First-principles data

r²SCAN-D4/SMD//B3LYP-D4 predicts that the conversion of NH3 and SiH2(SiH3)2 to SiH(NH2)(SiH3)2 and H2 in an aqueous medium (undissociated solutes at 1 mol L⁻¹ in pure water, no explicit solvent molecules) (remark: checked against only a few measurements) has a ΔrG(25 °C) of -6.9 kJ mol⁻¹.

r²SCAN-D4/SMD//B3LYP-D4 gives the conversion of Br2 and In(OH)2(PH2)(H2O) to PH2Br and InBr(OH)2(H2O) in an aqueous medium (undissociated solutes at 1 mol L⁻¹ in pure water, no explicit solvent molecules) (remark: checked against only a few measurements) a ΔrG(25 °C) of -193.4 kJ mol⁻¹.

ωB97M-V/C-PCM//B3LYP-D4 gives the conversion of CH3C(O)OOH and Si(OH)(GeH3)(SiH3)2 to CH3COOH and Si(OH)(SiH3)2(OGeH3) in an aqueous medium (undissociated solutes at 1 mol L⁻¹ in pure water, no explicit solvent molecules) (remark: checked against only a few measurements) a ΔrG(25 °C) of -442.9 kJ mol⁻¹.

ωB97M-V/C-PCM//B3LYP-D4 predicts that the aqueous reaction H3PO4 + H6O9Si3 (SMILES O[Si]1(O)O[Si](O)(O)O[Si](O)(O)O1) → Si(OH)2(OP(O)(OH)2)(OSi(OH)2(OSi(OH)3)) (undissociated solutes at 1 mol L⁻¹ in pure water, no explicit solvent molecules) (remark: checked against only a few measurements) has a ΔrG(25 °C) of 2.2 kJ mol⁻¹.

PBE0-D3(BJ)/SMD//B3LYP-D4 gives the conversion of Si(OH)(NH2)(SiH3)2 and H2O2 to Si(OH)(NH2)(SiH3)(OSiH3) and H2O in an aqueous medium (undissociated solutes at 1 mol L⁻¹ in pure water, no explicit solvent molecules) (remark: checked against only a few measurements) a ΔrG(25 °C) of -513.1 kJ mol⁻¹.

DLPNO-CCSD(T)/CBS//B3LYP-D4 plus ωB97M-V/SMD solvation predicts that the aqueous reaction Si(OH)2(CH3)(OSiH3) + HF → CH4 + SiF(OH)2(OSiH3) (undissociated molecules at 1 mol/L in pure water, no explicit solvent) (remark: checked against only a few measurements; the continuum hydrates HF too weakly) has a ΔrG(25 °C) of -134.4 kJ mol⁻¹.

r²SCAN-D4/SMD//B3LYP-D4 predicts that the conversion of H2O and Si(OH)3(CH2SiH3) to SiH3(CH3) and Si(OH)4 in an aqueous medium (undissociated solutes at 1 mol L⁻¹ in pure water, no explicit solvent molecules) (remark: checked against only a few measurements) has a ΔrG(25 °C) of -100.4 kJ mol⁻¹.

r²SCAN-D4/SMD//B3LYP-D4 predicts that the conversion of HF and Si(OH)3(NHSiF3) to SiF3(NH2) and SiF(OH)3 in an aqueous medium (undissociated solutes at 1 mol L⁻¹ in pure water, no explicit solvent molecules) (remark: checked against only a few measurements; the continuum hydrates HF too weakly) has a ΔrG(25 °C) of -83.1 kJ mol⁻¹.

ωB97M-V/C-PCM//B3LYP-D4 predicts that the conversion of HF and GeH(GeH3)(SiH3)2 to GeHF(SiH3)2 and GeH4 in an aqueous medium (undissociated solutes at 1 mol L⁻¹ in pure water, no explicit solvent molecules) (remark: checked against only a few measurements) has a ΔrG(25 °C) of -10.7 kJ mol⁻¹.

DLPNO-CCSD(T)/CBS//B3LYP-D4 plus ωB97M-V/SMD solvation predicts that the aqueous reaction HF + Ge(OH)4 → H2O + GeF(OH)3 (undissociated molecules at 1 mol/L in pure water, no explicit solvent) (remark: checked against only a few measurements; the continuum hydrates HF too weakly) has a ΔrG(25 °C) of -18.6 kJ mol⁻¹.

LC-ωPBE-D3(BJ)/SMD//B3LYP-D4 predicts that the aqueous reaction H2O + H14Si9 (SMILES [SiH2]1[SiH]2[SiH2][SiH]3[SiH2][SiH]1[SiH2][SiH]3[SiH2]2) → H16OSi9 (SMILES O[SiH]1[SiH2][SiH]2[SiH2][SiH2][SiH2][SiH]([SiH2]1)[SiH2]2) (undissociated solutes at 1 mol L⁻¹ in pure water, no explicit solvent molecules) (remark: checked against only a few measurements) has a ΔrG(25 °C) of -30.2 kJ mol⁻¹.

DLPNO-CCSD(T)/CBS//B3LYP-D4 plus ωB97M-V/SMD solvation gives the aqueous reaction Si(OH)2(OSiH3)(CH(CH3)2) + HF → SiF(OH)2(CH(CH3)2) + SiH3(OH) (undissociated solutes at 1 mol L⁻¹ in pure water, no explicit solvent molecules) (remark: checked against only a few measurements; the continuum hydrates HF too weakly) a ΔrG(25 °C) of -30.0 kJ mol⁻¹.

LC-ωPBE-D3(BJ)/SMD//B3LYP-D4 predicts that the formation of AlF2Cl(H2O) and Al(OH)3(H2O) from HCl and Al(OH)2(OAlF2(H2O))(H2O) in aqueous solution (undissociated solutes at 1 mol L⁻¹ in pure water, no explicit solvent molecules) (remark: checked against only a few measurements) has a ΔrG(25 °C) of 8.1 kJ mol⁻¹.

PBE0-D3(BJ)/SMD//B3LYP-D4 gives the aqueous reaction SiF3(OSiF3) + H2O → SiF3(OH) + SiF3(OH) (undissociated solutes at 1 mol L⁻¹ in pure water, no explicit solvent molecules) (remark: checked against only a few measurements) a ΔrG(25 °C) of -14.6 kJ mol⁻¹.

DLPNO-CCSD(T)/CBS//B3LYP-D4 plus ωB97M-V/SMD solvation predicts that the conversion of HF and Si(OH)3(OHfF3) to Si(OH)4 and HfF4 in an aqueous medium (undissociated solutes at 1 mol L⁻¹ in pure water, no explicit solvent molecules) (remark: checked against only a few measurements; the continuum hydrates HF too weakly) has a ΔrG(25 °C) of -33.5 kJ mol⁻¹.

ωB97M-V/SMD//B3LYP-D4 gives the aqueous-phase reaction between NH2OH and Zr(OH)3(OZr(OH)3) producing Zr(OH)3(ONH2) and Zr(OH)4 (undissociated solutes at 1 mol L⁻¹ in pure water, no explicit solvent molecules) (remark: checked against only a few measurements) a ΔrG(25 °C) of -12.9 kJ mol⁻¹ and an electronic energy of reaction of -0.3 kJ mol⁻¹.

LC-ωPBE-D3(BJ)/SMD//B3LYP-D4 predicts that the conversion of H2O and Si(OH)2(CH2Cl)(OSiH3) to SiH3(OH) and Si(OH)3(CH2Cl) in an aqueous medium (undissociated solutes at 1 mol L⁻¹ in pure water, no explicit solvent molecules) (remark: checked against only a few measurements) has a ΔrG(25 °C) of 9.8 kJ mol⁻¹.

ωB97M-V/C-PCM//B3LYP-D4 gives the conversion of CH3C(O)OOH and SiH2(GeH3)2 to CH3COOH and SiH2(GeH3)(OGeH3) in an aqueous medium (undissociated solutes at 1 mol L⁻¹ in pure water, no explicit solvent molecules) (remark: checked against only a few measurements) a ΔrG(25 °C) of -416.8 kJ mol⁻¹.

DLPNO-CCSD(T)/CBS//B3LYP-D4 plus ωB97M-V/SMD solvation gives the aqueous reaction H2O2 + SiHF2(OH) → H2O + SiF2(OH)2 (undissociated molecules at 1 mol/L in pure water, no explicit solvent) (remark: checked against only a few measurements) a ΔrG(25 °C) of -456.4 kJ mol⁻¹.

ωB97M-V/C-PCM//B3LYP-D4 gives the conversion of H2O and Si(SiH3)3(SiH2OH) to SiH2(OH)2 and SiH(SiH3)3 in an aqueous medium (undissociated solutes at 1 mol L⁻¹ in pure water, no explicit solvent molecules) (remark: checked against only a few measurements) a ΔrG(25 °C) of -108.3 kJ mol⁻¹.

ωB97M-V/SMD//B3LYP-D4 predicts that the conversion of H2O2 and SiH(OH)(GeH3)(SiH3) to H2O and Si(OH)2(GeH3)(SiH3) in an aqueous medium (undissociated solutes at 1 mol L⁻¹ in pure water, no explicit solvent molecules) (remark: checked against only a few measurements) has a ΔrG(25 °C) of -433.0 kJ mol⁻¹ and an electronic energy of reaction of -449.6 kJ mol⁻¹.

PBE0-D3(BJ)/SMD//B3LYP-D4 predicts that the conversion of Si(NH2)3(CH2SiH3) and H2O to SiH3(CH3) and Si(OH)(NH2)3 in an aqueous medium (undissociated solutes at 1 mol L⁻¹ in pure water, no explicit solvent molecules) (remark: checked against only a few measurements) has a ΔrG(25 °C) of -94.9 kJ mol⁻¹.

ωB97M-V/C-PCM//B3LYP-D4 gives the conversion of HF and Ge(SiH3)2(OSiH3)2 to GeF(SiH3)(OSiH3)2 and SiH4 in an aqueous medium (undissociated solutes at 1 mol L⁻¹ in pure water, no explicit solvent molecules) (remark: checked against only a few measurements) a ΔrG(25 °C) of -69.5 kJ mol⁻¹.

LC-ωPBE-D3(BJ)/SMD//B3LYP-D4 gives the conversion of CH3C(O)OOH and Ge(OH)(SiH3)3 to CH3COOH and Ge(OH)(SiH3)2(OSiH3) in an aqueous medium (undissociated solutes at 1 mol L⁻¹ in pure water, no explicit solvent molecules) (remark: checked against only a few measurements) a ΔrG(25 °C) of -437.4 kJ mol⁻¹.